First-principles data

- B20 CoGe in P213: r2SCAN lowest optical phonon at the zone centre (negative if imaginary) 145.2 cm⁻¹